Calculated properties

At the rev-vdW-DF2//r²SCAN+rVV10 level, trimethyl(pyrrolidino)silane adsorbed on amorphous SiO2 with 2.1 OSiMe3 and 2.1 OH per nm² (adsorbed without dissociation, 0.69/nm²) (remark: not checked against measurements; one small patch, and a learned potential made the glass; the surface is metastable, as it has a lower form) shows an adsorption energy (negative if bound) of -0.61 eV.
According to RPBE-D3//r²SCAN+rVV10, HfCl4 adsorbed on the clean m-ZrO2(001) surface (adsorbed without dissociation, 0.93/nm²) (remark: not checked against measurements; partly dissociated, with a bond stretched by over 18%; the surface is metastable, as it has a lower form; a bond of the surface opens) has an adsorption energy (negative if bound) of -2.93 eV.
According to rev-vdW-DF2//r²SCAN+rVV10, XeF2 adsorbed on Si0.5Ge0.5(100) with OH on the Si and H on the Ge of each dimer, on alternate sides of the row (adsorbed without dissociation, 0.82/nm²) (remark: not checked against measurements; one random arrangement of the alloy; at best metastable, as a reacted form is lower in r2SCAN+rVV10) has an adsorption energy (negative if bound) of -0.37 eV.
According to RPBE-D3//r²SCAN+rVV10, EtOH adsorbed on Si(100)-(2×1), with one Cl on each dimer atom (adsorbed without dissociation, 0.85/nm²) (remark: not checked against measurements) has an adsorption energy (negative if bound) of -0.21 eV.
At the ωB97M-V//r²SCAN+rVV10 level, H2S on bare TiO2 anatase (101) (adsorbed without dissociation, 0.86/nm²) (remark: not checked against measurements) shows an adsorption energy (negative if bound) of -0.71 eV.
At the RPBE level, H2O adsorbed on the clean Pd(111) surface (adsorbed without dissociation, 0.95/nm²) (remark: the same calculation in r2SCAN+rVV10 missed its lab check) shows an adsorption energy (negative if bound) of -0.07 eV.
According to rev-vdW-DF2, AlMeCl2 adsorbed on Ru(0001), with a quarter layer of O in hcp hollows (2×2) (coverage 0.99 per nm², intact) (remark: not checked against measurements; counts from the monomer, though the vapour can be largely dimers) has an adsorption energy (negative if bound) of -2.14 eV.
At the rev-vdW-DF2 level, Cl/NiAl(110) (Al/Ni termination, O precoverage 10.7 nm⁻²) (in-plane cell area 0.94 nm²) (remark: this method missed its lab check on clean surfaces; the surface itself rearranges) shows an adsorption energy E_ads (negative = bound) of -3.27 eV and a coverage-induced change in adsorption energy from the clean surface (positive if weaker) of 0.05 eV.
At the rev-vdW-DF2 level, N2H4 on O-precovered Mo(110) (half monolayer, threefold hollows, 2×1 periodicity) (adsorbed without dissociation, 0.89/nm²) (remark: not checked against measurements) shows an adsorption energy (negative if bound) of -1.59 eV.
According to r²SCAN+rVV10//rev-vdW-DF2, C2H2 adsorbed at the Ni-terminated (100) face of δ-Ni2Si, with axes b < a < c (remark: the same calculation in rev-vdW-DF2 missed its lab check) has an adsorption energy E_ads (negative = bound) of -2.37 eV and an energy of formation from CH4(g) and H2(g) of 2.54 eV.
At the r²SCAN+rVV10 level, H2O2 adsorbed on a bare TiN(100) slab (adsorbed without dissociation, 0.86/nm²) (remark: this method missed its lab check; at best metastable, as a reacted form is lower in r2SCAN+rVV10) shows an adsorption energy (negative if bound) of -0.97 eV.
According to RPBE-D3//r²SCAN+rVV10, HCl adsorbed at a fluorinated α-Al2O3(1-102) surface carrying 8.2 singly coordinated and 8.2 bridging F atoms per nm² (adsorbed without dissociation, 0.82/nm²) (remark: not checked against measurements; the surface is metastable, as it has a lower form) has an adsorption energy (negative if bound) of -0.18 eV.
According to optB88-vdW//rev-vdW-DF2, CH3NC(CH3)NCH2 adsorbed on Al/Sc-terminated Al3Sc(111) precovered with 12.1 N per nm² (1.16 nm² cell) (remark: the same calculation in rev-vdW-DF2 missed its lab check on clean surfaces; the surface itself rearranges; the layer has a lower arrangement that the search missed; may include a further rebuilding of the surface) has an adsorption energy E_ads (negative = bound) of -4.56 eV and a coverage-induced change in adsorption energy from the clean surface (positive if weaker) of -1.43 eV.
At the r²SCAN+rVV10//rev-vdW-DF2 level, CH3CN* on Cu(111) (remark: the same calculation in rev-vdW-DF2 missed its lab check) shows an adsorption energy E_ads (negative = bound) of -0.65 eV and a formation energy relative to CH4(g), NH3(g) and H2(g) of 3.18 eV.
According to vdW-DF2, Ti(NMe2)4 adsorbed on bare cubic TaN(100), distorted (adsorbed without dissociation, 0.65/nm²) (remark: the same calculation in r2SCAN+rVV10 missed its lab check; partly dissociated, with a bond stretched by over 18%; the thin slab distorts; the surface is metastable, as it has a lower form) has an adsorption energy (negative if bound) of -2.68 eV.
According to ωB97M-V//r²SCAN+rVV10, Hf(OiPr)4 adsorbed on bare Cu2O(111) (coverage 0.81 per nm², intact) (remark: not checked against measurements; counts from the monomer, though the vapour can be largely dimers) has an adsorption energy (negative if bound) of -4.41 eV.
At the HSE06-D3//r²SCAN+rVV10 level, SiMe3(NMe2) adsorbed on bare GaAs(110) (adsorbed without dissociation, 0.74/nm²) (remark: the same calculation in r2SCAN+rVV10 missed its lab check) shows an adsorption energy (negative if bound) of -1.19 eV.
According to ωB97M-V//r²SCAN+rVV10, atomic F on free-standing single-layer MoSe2 (θ = 0.66 nm⁻²) (remark: not checked against measurements) has an adsorption energy (negative if bound) of -1.25 eV and an adsorption energy relative to ½ F2 of -0.43 eV.
According to RPBE//rev-vdW-DF2, atomic Cl adsorbed on Rh(111) precovered with 6.0 N per nm² (1.01 nm² cell) (remark: the same calculation in rev-vdW-DF2 missed its lab check on clean surfaces; the layer has a lower arrangement that the search missed) has an adsorption energy E_ads (negative = bound) of -2.46 eV and a coverage-induced change in adsorption energy from the clean surface (positive if weaker) of 0.49 eV.
At the optB88-vdW//rev-vdW-DF2 level, surface-bound CH3C(CH2)CH3 on (10-11)-oriented hexagonal MoSi2 with silicon termination (remark: the same calculation in rev-vdW-DF2 missed its lab check) shows an adsorption energy E_ads (negative = bound) of -1.31 eV and an energy of formation from CH4(g) and H2(g) of 1.96 eV.
According to r²SCAN+rVV10, Ru(EtCp)2 adsorbed on bare Ir(111) (adsorbed without dissociation, 0.98/nm²) (remark: this method missed its lab check; partly dissociated, with a bond stretched by over 18%; at best metastable, as a reacted form is lower in r2SCAN+rVV10) has an adsorption energy (negative if bound) of -1.41 eV.
According to rev-vdW-DF2, Si(CH3)3(N(C(CH3)(NCH3))(CH3)) adsorbed on Co(0001) (remark: this method missed its lab check) has an adsorption energy E_ads (negative = bound) of -1.39 eV and an E_form using CH4, NH3, SiH4 and H2 gases as references of 3.55 eV.
At the rev-vdW-DF2//r²SCAN+rVV10 level, W(NtBu)2(NMe2)2 adsorbed on bare bixbyite In2O3(111) (adsorbed without dissociation, 0.56/nm²) (remark: not checked against measurements) shows an adsorption energy (negative if bound) of -2.07 eV.
At the rev-vdW-DF2//r²SCAN+rVV10 level, H2S(ads) on bare β-phase Ga2O3(010) (adsorbed without dissociation, 0.73/nm²) (remark: not checked against measurements; the surface is metastable, as it has a lower form; at best metastable, as a reacted form is lower in r2SCAN+rVV10) shows an adsorption energy (negative if bound) of -0.95 eV.
According to HSE06-D3//r²SCAN+rVV10, H2O adsorbed on bare amorphous HfO2 (coverage 0.84 per nm², intact) (remark: not checked against measurements; one small patch, and a learned potential made the glass; at best metastable, as a reacted form is lower in r2SCAN+rVV10) has an adsorption energy (negative if bound) of -1.70 eV.
At the r²SCAN+rVV10//rev-vdW-DF2 level, Cu(hfac)2 adsorbed on Al-terminated θ-CuAl2(001) precovered with 1.6 CH3CH(CH2)CH3 per nm² (1.83 nm² cell, hfac: hexafluoroacetylacetonate) (remark: the same calculation in rev-vdW-DF2 missed its lab check on clean surfaces; the surface itself rearranges; an adsorbed state may be short-lived; it may split as it lands; the layer has a lower arrangement that the search missed) shows an adsorption energy E_ads (negative = bound) of -6.69 eV and a coverage-induced change in adsorption energy from the clean surface (positive if weaker) of -0.18 eV.
At the r²SCAN+rVV10 level, atomic Cl adsorbed on bare tetragonal SrTiO3(001), SrO-ended (θ = 0.83 nm⁻²) (remark: not checked against measurements; the real surface's reconstruction is left out) shows an adsorption energy (negative if bound) of -2.40 eV and an adsorption energy relative to ½ Cl2 of -1.09 eV.
At the ωB97M-V//r²SCAN+rVV10 level, NH3 adsorbed on fluorinated hexagonal La2O3(0001), with 15.0 F per nm² (coverage 0.83 per nm², intact) (remark: not checked against measurements; one of several forms of this termination; the surface is metastable, as it has a lower form) shows an adsorption energy (negative if bound) of -0.93 eV.
At the r²SCAN+rVV10 level, BCl3 adsorbed on OH-terminated 4H-SiC(0001), with one OH on each top Si atom (adsorbed without dissociation, 1.02/nm²) (remark: not checked against measurements; an idealized termination) shows an adsorption energy (negative if bound) of -0.37 eV.
According to r²SCAN+rVV10//rev-vdW-DF2, SiCl4 adsorbed on the (110) facet of Mo5Si3 with Si as the terminating layer (remark: the same calculation in rev-vdW-DF2 missed its lab check) has an adsorption energy E_ads (negative = bound) of -0.43 eV and a formation energy relative to HCl(g), SiH4(g) and H2(g) of -3.75 eV.
According to r²SCAN+rVV10, HF on GaN(0001) where each top Ga atom carries either NH2 (three in four) or NH3 (one in four) (adsorbed without dissociation, 0.95/nm²) (remark: not checked against measurements; the slab has an unscreened polarization field; at best metastable, as a reacted form is lower in r2SCAN+rVV10) has an adsorption energy (negative if bound) of -0.53 eV.
At the RPBE//rev-vdW-DF2 level, SiF3N(CH3)2 on Si-terminated RhSi(011) in the MnP structure, indexed with b < a < c (remark: the same calculation in rev-vdW-DF2 missed its lab check) shows an adsorption energy E_ads (negative = bound) of 0.19 eV and an E_f vs. CH4(g), NH3(g), SiH4(g), HF(g) and H2(g) of -1.46 eV.